Calculated properties

We ran MACE-MPA-0+D3(BJ) (machine-learned potential) on AlSiCN (P3m1) and found that its average volume per atom is 10.4 Å^3/atom.

We ran SevenNet-0 (machine-learned potential) on Hf3NbCo2 (P4/mmm) (remark: doubtful: it relaxed to a cell whose proportions differ from the given one's by over 8%) and found that its average volume per atom is 17.2 Å^3/atom.